DFT results

With r2SCAN with HSE06 band edges, we obtain for a vacancy on the Si sublattice in MgSrSi [Pnma, no. 62] (remark: further charges may be stable) a (2+/+) defect level above the top of the valence band of 0.20 eV and a (2+/+) defect level below the bottom of the conduction band of 0.16 eV.